Computed values

Crystal; Space group; System; Method; Frequency below which heat is carried in 100 nm grains (50%) [cm-1]; Frequency below which heat is carried in 100 nm grains (90%) [cm-1]
Co(VO)2(PO4)2; P21/c, no. 14; temperature: 300 K; r2SCAN+U; 82; 324
perovskite strontium hafnium sulfide; Pnma, no. 62; temperature: 300 K; r²SCAN; 53; 133